Calculated properties

- L21 ScCu<sub>2</sub>Al, (110) slab, 4.3 Å thin film: AM05 computed band gap 0.00 eV
- NiWO4 in P21/c, (001) surface, 5.0 Å film: CHGNet 0.3.0 (machine-learned potential) surface energy 0.64 J/m²
- Ti<sub>2</sub>MnIr<sub>2</sub>CoAl<sub>2</sub> in P-4m2: r2SCAN meta-GGA (remark: doubtful) density of states within about 0.4 eV of the Fermi level 0.355 states/eV per atom, largest spin moment on one atom 1.502 μB
- Mg<sub>5</sub>In<sub>6</sub>Ga in Immm: MACE-MPA-0 (machine-learned potential) bulk modulus 39 GPa
- WMo<sub>2</sub>S<sub>3</sub>Se<sub>3</sub> in P3m1, neutral Va<sub>Mo</sub> (next to 3 S and 3 Se), 36-atom cell, chemical potentials of the pure elements: rVV10 defect formation energy 5.04 eV
- BiTeSe<sub>4</sub> in P-1, sheet, 3-layer stack: rVV10 mean distance to the nearest neighbour 2.878 Å, height between the outermost atoms 15.58 Å, mean spacing of the layers 6.056 Å
- Cr<sub>2</sub>ZrS<sub>4</sub>, (001) film, slab thickness of about 11 Å, surface indexed in the ordered cell: PBEsol+SOC work function 4.49 eV
- Cs2IrCl4Br2 in I4/mmm, no. 139: GGA-PBEsol net moment 0.11 μB per atom
- Na2PdH4 in I4/mmm, (100) surface, 13.1 Å film: LAK electron affinity 3.31 eV
- Ga<sub>4</sub>Al<sub>4</sub>PAs<sub>7</sub> in R3, Ge<sub>Al</sub> (site 2 of 2), sublattice concentration 1/8: DFT-LDA (remark: doubtful) net spin moment of the cell 0.085 μB, largest spin moment on one atom 0.011 μB
- Pb<sub>2</sub>CdSSe<sub>2</sub> in Imm2, neutral Se<sub>S</sub>, 30-site supercell: DD-r2SCANH computed widest gap near the Fermi level 0.972 eV, computed gap between filled and empty levels 0.972 eV
- TiTaB<sub>3</sub> in Cmcm: MACE-MPA-0 (machine-learned potential) volume 9.7 Å³ per atom